Computed values

Crystal & Space group & Functional & Volume [Å³/atom] \\
\hline
TiPoTe & P3m1, no. 156 & r2SCAN+rVV10 & 28.7 \\